First-principles data

At the r2SCAN level, Fe2Ga3Mn (space group No. 123) shows a bulk modulus of 123 GPa.

At the r2SCAN+rVV10 level, CdScSn (space group No. 139) shows a bulk modulus of 75 GPa.

At the r2SCAN+rVV10 level, Tl2S (space group P31m) shows a bulk modulus of 22 GPa.

At the r2SCAN level, HfO6PrSb (space group No. 149) shows a bulk modulus of 145 GPa.

At the r2SCAN level, Al5Co6Mn (space group No. 164) shows a bulk modulus of 188 GPa.

According to r2SCAN, NbNi2ScSn2 (space group No. 160) has a bulk modulus of 129 GPa.

According to r2SCAN+rVV10, InPdSb (space group No. 131) has a bulk modulus of 94 GPa.

At the r2SCAN level, Sc2Tc (space group No. 139) shows a bulk modulus of 81 GPa.

According to r2SCAN+U, GeMgNiO4 (space group No. 74) has a bulk modulus of 192 GPa.

At the r2SCAN+rVV10 level, F5Na2Pd (space group No. 14) shows a bulk modulus of 46 GPa.

According to r2SCAN, weberite-type Ho3O7Ta has a bulk modulus of 157 GPa.

At the r2SCAN level, FeSi2Ta (space group No. 55) shows a bulk modulus of 198 GPa.

At the r2SCAN+rVV10 level, Er8Eu7TaTe16 (space group No. 166) shows a bulk modulus of 57 GPa.

At the r2SCAN level, CuPt3Tb4 (space group No. 6) shows a bulk modulus of 101 GPa.

According to r2SCAN+U, MnNi18O20 (space group No. 139) has a bulk modulus of 201 GPa.

At the r2SCAN level, CoLa6Pd2 (space group No. 14) shows a bulk modulus of 33 GPa.

According to r2SCAN, Rh2Si9Sr (space group No. 15) has a bulk modulus of 121 GPa.

At the r2SCAN level, C2N3Sc8 (space group No. 12) shows a bulk modulus of 124 GPa.

At the r2SCAN level, K2PdSe2 (space group No. 71) shows a bulk modulus of 32 GPa.

According to r2SCAN, Co4Ni5 (space group No. 139) has a bulk modulus of 220 GPa.

At the r2SCAN level, Mo3Zn3N (space group Fd-3m) shows a bulk modulus of 233 GPa.

According to r2SCAN, ScCuZn (space group Amm2) has a bulk modulus of 104 GPa.

According to r2SCAN, Al5Rh2 (space group No. 194) has a bulk modulus of 142 GPa.

At the r2SCAN+rVV10 level, AlInTe3 (space group No. 9) shows a bulk modulus of 26 GPa.